Simulation summary

| crystal | symmetry | case | expt. | theory | remark | result |
|---|---|---|---|---|---|---|
| Zr₈V | I4/mmm | +3% equibiaxial strain in (001) | - | r2SCAN | doubtful | energy relative to the unstrained cell 17.88 meV/atom |
| beta-BaB₂O₄ | - | -1% axial strain in the [0001] direction | unstrained BaB2O4 (R3c): static permittivity = 6.7 (single crystal, in the basal plane, low frequency) | r2SCAN | - | static dielectric constant 8 |
| CrFePt₆ | P4/mmm | +0.8% equibiaxial strain in (110) | - | MACE-MPA-0 (machine-learned potential) | - | energy relative to the unstrained cell 1.826 meV/atom; mean in-plane stress, positive in tension 2.381 GPa |
| ZrPt₃Se₆Te₂ | P3m1 | - | - | HSE06 | - | density of states within about 0.4 eV of the Fermi level 0.177 states/eV per atom |
| Mg₃Pd₄Ga₂ | P3̄m1 | +1.2% equibiaxial strain in (0001) | - | r2SCAN+SOC | doubtful | energy relative to the unstrained cell 3.289 meV/atom |
| SrCu₂O₃ | Pmmn | under 20 GPa | - | HSE06 | - | theoretical band gap 0.0 eV |
| Zr2ScRu3 | Immm | - | - | PBEsol | - | volume 17 Å³/atom |
| FrCsMnF5 | Pmmm | - | - | r2SCAN | doubtful | mean electron effective mass 8.40 m_e |
| Cs2ZnGeSe4 | P4/nbm | - | - | PBEsol | - | volume 30 Å³/atom |
| C₄H₂₀B₄Cl₂N₂O₆ | P1̄ | under 2 GPa | - | r2SCAN+rVV10 | - | theoretical smallest direct gap 4.306 eV |
| Fe₇Ni₃ | C2/m | -1% axial strain in the [001] direction | - | PBEsol | - | lattice constant a 12.73 Å; lattice constant b 3.476 Å; lattice constant c 4.947 Å; density 8.760 g/cm³; mean distance to the nearest neighbour 2.445 Å; shortest distance from Ni to its first shell of neighbours 2.444 Å |
| La2Rh2PdSi3 | Amm2 | - | - | r2SCAN | - | volume 19 Å³/atom |
| MoAlOF2 | P4/mmm | on the lattice of MoInOF2 | - | PBEsol | - | theoretical band gap 0.0 eV |
| CsLaPbF6 | P31c | P3 order with 100% unlike pairs | - | PBEsol | - | formation energy -3.2 eV/atom |
| MnRh2Cd4 | P4/mmm | - | - | PBEsol | - | transverse speed of sound in a polycrystal 1.817 km/s; elastic Debye temperature 233.1 K |
| Au₈Li | I4/mmm | - | - | PBEsol | - | elastic constant C33 172.6 GPa; elastic constant C44 37.58 GPa; Poisson's ratio (Hill average) 0.416; longitudinal speed of sound in a polycrystal 3.290 km/s; transverse speed of sound in a polycrystal 1.247 km/s; elastic Debye temperature 165.3 K |